DFT results

[HSE06] AlGaS2Se (space group Cm, #8): theoretical band gap = 2.01 eV
[PBEsol] VSe2 (vanadium(IV) selenide) (space group P63mc, #186): theoretical band gap = 0.00 eV
[LDA (VWN)] MgZrPtAg (space group F-43m): theoretical band gap = 0.00 eV
[LC-ωPBE] Cd3BeS3Te (space group R3m, #160): theoretical band gap = 6.83 eV
[r2SCAN-L] HgIn4Sb4S (space group R3m, #160), +2% uniaxial strain along [1-100], other dimensions held: theoretical band gap = 0.00 eV
[B3PW91] In2AlGaNAs3 (space group Cm): theoretical band gap = 0.95 eV
[LDA] W2CrSe4Te2 (space group P3m1) (remark: not the ground state; doubtful): theoretical band gap = 0.70 eV
[HSE06] HgZn2SeTe2 (space group Imm2, #44), +1% uniaxial strain along [010]: theoretical band gap = 1.03 eV
[HSE06] AlN (aluminium nitride) (space group Fm-3m, #225), -1.5% biaxial strain in the (111) plane: theoretical band gap = 6.24 eV [measured: unstrained AlN (hexagonal): band gap 6.2 eV (300 K, direct)]
[GAM] In2Al2PBi3 (space group R3m, #160): theoretical band gap = 0.00 eV
[PBEsol+SOC] KMgAgTe2 (space group I-4m2, #119): theoretical band gap = 1.09 eV
[mBJ] HP-clinoenstatite magnesium metasilicate, at 4 GPa: theoretical band gap = 6.96 eV [measured: MgSiO3 (enstatite, Pbca) at ambient pressure: band gap 8.8 eV (300 K, normal-incidence specular reflectance)]